Relaxed structures from a DFT study of the aqueous cleavage of the Ge-O bond of Ge(SiH3)3-OH (a cluster model of SiGe) by water; 3 further explicit waters

They can include metastable forms and fragments. Learned potentials proposed many of the starting structures.

The reactants' complex (1 Ge, 18 H, 5 O and 3 Si atoms, singlet), relaxed in B3LYP-D4 in a continuum of water:
27
pbc="F F F"
Si -0.485 3.085 1.329
Ge -1.08 0.889 0.555
Si -3.258 0.175 1.257
Si -0.745 0.626 -1.812
O 0.035 -0.299 1.428
O 3.058 -0.701 -1.508
O 1.334 -2.811 -1.686
O 2.625 0.398 0.953
O -0.248 -2.812 0.529
H -1.329 4.103 0.651
H 0.944 3.353 1.018
H -0.686 3.184 2.798
H -3.364 0.243 2.737
H -4.285 1.063 0.652
H -3.502 -1.222 0.816
H -1.698 1.51 -2.533
H 0.641 1.003 -2.192
H -0.993 -0.782 -2.215
H -0.142 -1.898 0.911
H 2.769 -0.057 -2.173
H 2.805 0.033 0.048
H 0.726 -2.685 -2.429
H 2.419 -1.455 -1.594
H 2.654 1.361 0.846
H 0.985 -0.057 1.278
H 0.068 -3.415 1.218
H 0.752 -2.833 -0.882

The products' complex (1 Ge, 18 H, 5 O and 3 Si atoms, singlet), relaxed in B3LYP-D4 in a continuum of water:
27
pbc="F F F"
Si 0.459 0.151 1.974
Ge -0.823 -1.213 0.464
Si -3.184 -0.988 0.812
Si -0.051 -3.486 0.382
O 2.943 1.754 -0.655
O -0.599 -0.521 -1.237
O 0.818 3.463 -0.647
O -1.401 2.053 -1.351
O 2.076 -0.583 -1.765
H 1.914 -0.033 1.744
H 0.114 1.583 1.783
H 0.141 -0.241 3.372
H -3.569 0.444 0.71
H -3.931 -1.765 -0.209
H -3.533 -1.492 2.165
H -0.185 -4.113 1.723
H -0.846 -4.264 -0.603
H 1.378 -3.509 -0.024
H 0.362 -0.538 -1.482
H 2.431 -1.312 -1.234
H -1.119 1.098 -1.323
H 2.174 2.381 -0.636
H 3.185 1.627 0.274
H 0.927 4.16 -1.312
H -2.096 2.125 -0.679
H 2.423 0.241 -1.336
H -0.008 2.979 -0.91

An intermediate (1 Ge, 18 H, 5 O and 3 Si atoms, singlet), relaxed in B3LYP-D4 in a continuum of water:
27
pbc="F F F"
Si 1.612 0.252 -1.388
Ge -0.494 0.697 -0.327
Si -1.619 2.622 -1.218
Si -1.624 -0.323 1.525
O -1.518 -0.734 -1.626
O 2.005 -0.032 2.11
O -0.269 -2.838 -0.846
O 0.963 -2.183 1.25
O 0.556 1.951 1.242
H 2.5 1.418 -1.148
H 2.276 -0.983 -0.92
H 1.344 0.141 -2.846
H -0.666 3.76 -1.282
H -2.762 2.994 -0.346
H -2.122 2.324 -2.583
H -0.832 -0.261 2.772
H -2.048 -1.707 1.219
H -2.851 0.499 1.72
H -1.435 -0.582 -2.581
H 1.585 -0.925 1.753
H 2.932 -0.041 1.831
H -1.056 -1.628 -1.42
H 0.399 -3.162 -1.468
H 0.568 -2.654 1.996
H 0.259 -2.567 0.035
H 1.201 1.276 1.639
H 1.096 2.685 0.907
